First-principles data

Crystal & Symmetry & Theory & min. optical phonon freq. at Γ (imag. as negative) [cm-1] \\
\hline
PbCuSeTe & Pmn2$_1$ & r²SCAN+rVV10 & 18.90 \\